Within transition-state theory on optB88-vdW//r2SCAN+rVV10, the reaction WF6 → WF5* + F* at a full inhibitor layer of bis(dimethylamino)dimethylsilane (bound by SiMe2(NMe2)2 + H* → SiC4H12N* + C2H7N; 1.8 per nm²) on a-Al2O3 with a surface OH coverage of 7.2 per nm² (cell footprint 1.11 nm², gas pressure set to 10 Pa) (remark: not checked against measurements; a product has no bond to the surface, and might desorb; a surface atom is drawn up, over an unknown barrier; from a constrained structure, not a true saddle; one patch of a glass that a learned potential made; other bonds change too; the slab has a lower form; the top may be a constrained point on the way into the layer; with estimated vibrations) is found to have a log10 of the reverse rate constant in s⁻¹ (400 °C) of -2.7.